First-principles data

LDA predicts that t-phase ZrO2 (space group P42/nmc) with 12.5 cation% Al and 6.25 cation% W (zero external stress, random alloy modelled by one Zr26Al4W2O64 SQS) (remark: the same calculation in r2SCAN+rVV10 missed its lab check; the tetragonal cell is distorted, and is tetragonal only on average) has an energy relative to the monoclinic phase of -7.8 meV per formula unit.